First-principles data

Formula; Case; Method; Remark; Result
Si dangling bond (backed by three O) with P in place of the Si near the interface of SiO2 on Si(001) (model 2); 2.6 Å into the amorphous SiO2 from interface 1; HISS; "one site in one model; not checked against measurements"; passivation reaction energy (negative if exothermic) exchanging atoms with black P and Si (Fermi level at mid-gap of Si) 0.52 eV
P atom on the Si dangling-bond site, back-bonded to two Si and one O, near the HfSiO4/Si(001) interface; 0.7 Å into the Si from interface 1, the upper (001) face of Si against HfSiO4; HSE06; "one site in one model; not checked against measurements"; passivation reaction energy (negative if exothermic) exchanging atoms with black P and Si (Fermi level at mid-gap of Si) -0.52 eV
SiO2/Si0.75Ge0.25(001) strained to Si; Si dangling bond (backed by two Si and one Ge, a model of the Pb1 centre) with P in place of the Si near the interface, 1.0 Å into the Si0.75Ge0.25 from interface 1; HSE06; "one site in one model; not checked against measurements"; passivation reaction energy (negative if exothermic) exchanging atoms with black P and Si (Fermi level at mid-gap of Si0.75Ge0.25) -1.51 eV